W-site Pd in amorphous Ni55W45 (averaged over the different sites) was studied in RPBE on r2SCAN geometries (remark: not checked against measurements; a learned potential made the glass; only 1 site gave a value; sites were chosen for an easy hop of the host's atom), where its defect-pair binding energy with a neighbouring V_W (positive: attractive, negative: repulsive) equals 0.17 eV and its ΔE‡ for the hop into a neighboring W vacancy equals 0.37 eV. Within r2SCAN, Hf on W's site in amorphous Ni55W45 (mean over sites) (remark: not checked against measurements; a learned potential made the glass; only 1 site gave a value; sites were chosen for an easy hop of the host's atom) is found to have a defect-pair binding energy with a neighbouring V_W (positive: attractive, negative: repulsive) of 0.40 eV and a ΔE‡ for the hop into a neighboring W vacancy of 0.38 eV. Within RPBE on r2SCAN geometries, Bi on W's site in amorphous WSi2 (mean over sites) (remark: not checked against measurements; a learned potential made the glass; some hops don't start from their lowest state; some hops differ from the host atom's; sites were chosen for an easy hop of the host's atom) is found to have a defect-pair binding energy with a neighbouring V_W (positive: attractive, negative: repulsive) of 1.05 eV. W-site Sb in amorphous W64B20N16 (averaged over the different sites) was studied in RPBE on r2SCAN geometries (remark: not checked against measurements; a learned potential made the glass; some hops don't start from their lowest state; some hops differ from the host atom's; only 2 sites gave a value; sites were chosen for an easy hop of the host's atom), where its defect-pair binding energy with a neighbouring V_W (positive: attractive, negative: repulsive) equals 0.97 eV. Bi on W's site in amorphous W50Si20N30 (mean over sites) was studied in r2SCAN (remark: not checked against measurements; a learned potential made the glass; some hops differ from the host atom's; only 1 site gave a value; sites were chosen for an easy hop of the host's atom), where its defect-pair binding energy with a neighbouring V_W (positive: attractive, negative: repulsive) equals 2.08 eV. Nb on W's site in amorphous Ni55W45 (mean over sites) was studied in r2SCAN (remark: not checked against measurements; a learned potential made the glass; only 1 site gave a value; sites were chosen for an easy hop of the host's atom), where its defect-pair binding energy with a neighbouring V_W (positive: attractive, negative: repulsive) equals 0.14 eV and its ΔE‡ for the hop into a neighboring W vacancy equals 0.66 eV. W-site Be in amorphous WSi2 (averaged over the different sites) was studied in RPBE on r2SCAN geometries (remark: not checked against measurements; a learned potential made the glass; some hops differ from the host atom's; only 2 sites gave a value; sites were chosen for an easy hop of the host's atom), where its defect-pair binding energy with a neighbouring V_W (positive: attractive, negative: repulsive) equals 0.00 eV and its activation energy of the vacancy hop relative to that of W itself (difference in barriers minus vacancy binding) equals -1.06 eV. Within RPBE on r2SCAN geometries, Zr on W's site in amorphous W64B20N16 (mean over sites) (remark: not checked against measurements; a learned potential made the glass; some hops differ from the host atom's; sites were chosen for an easy hop of the host's atom) is found to have a defect-pair binding energy with a neighbouring V_W (positive: attractive, negative: repulsive) of 0.73 eV. Pd on W's site in amorphous W2C (mean over sites) was studied in PBEsol on r2SCAN geometries (remark: not checked against measurements; a learned potential made the glass; only 1 site gave a value; sites were chosen for an easy hop of the host's atom), where its defect-pair binding energy with a neighbouring V_W (positive: attractive, negative: repulsive) equals -0.76 eV, its ΔE‡ for the hop into a neighboring W vacancy equals 0.70 eV and its activation energy of the vacancy hop relative to that of W itself (difference in barriers minus vacancy binding) equals 0.51 eV. W-site Ga in amorphous Ni55W45 (averaged over the different sites) was studied in PBEsol on r2SCAN geometries (remark: not checked against measurements; a learned potential made the glass; only 1 site gave a value; sites were chosen for an easy hop of the host's atom), where its defect-pair binding energy with a neighbouring V_W (positive: attractive, negative: repulsive) equals -0.01 eV. Within RPBE on r2SCAN geometries, W-site Ti in amorphous W50Si20N30 (averaged over the different sites) (remark: not checked against measurements; a learned potential made the glass; some hops don't start from their lowest state; sites were chosen for an easy hop of the host's atom) is found to have a defect-pair binding energy with a neighbouring V_W (positive: attractive, negative: repulsive) of 0.23 eV and an activation energy of the vacancy hop relative to that of W itself (difference in barriers minus vacancy binding) of -0.68 eV. W-site K in amorphous W50Si20N30 (averaged over the different sites) was studied in r2SCAN (remark: not checked against measurements; a learned potential made the glass; some hops differ from the host atom's; only 1 site gave a value; sites were chosen for an easy hop of the host's atom), where its defect-pair binding energy with a neighbouring V_W (positive: attractive, negative: repulsive) equals 0.92 eV. W-site Hf in amorphous W2C (averaged over the different sites) was studied in RPBE on r2SCAN geometries (remark: not checked against measurements; a learned potential made the glass; sites were chosen for an easy hop of the host's atom), where its defect-pair binding energy with a neighbouring V_W (positive: attractive, negative: repulsive) equals 0.19 eV, its ΔE‡ for the hop into a neighboring W vacancy equals 0.43 eV and its activation energy of the vacancy hop relative to that of W itself (difference in barriers minus vacancy binding) equals -0.72 eV. W-site Pt in amorphous WSi2 (averaged over the different sites) was studied in r2SCAN (remark: not checked against measurements; a learned potential made the glass; sites were chosen for an easy hop of the host's atom), where its defect-pair binding energy with a neighbouring V_W (positive: attractive, negative: repulsive) equals 0.54 eV, its ΔE‡ for the hop into a neighboring W vacancy equals 1.45 eV and its activation energy of the vacancy hop relative to that of W itself (difference in barriers minus vacancy binding) equals -1.44 eV.